Calculated properties

AgFeF5 (space group C2/c) by r2SCAN+rVV10 -> density ρ 4.49 g/cm^3, decomposition energy (negative if stable) 17 meV/atom, atomization energy per atom 3.86 eV per atom
tetradymite-type Bi2TeSe2 by r2SCAN+rVV10 -> density ρ 7.55 g/cm^3, decomposition energy (negative if stable) 41 meV/atom, atomization energy per atom 2.95 eV per atom; vs experimental value: density 7.94 g/cm³ (skippenite, calculated from X-ray cell)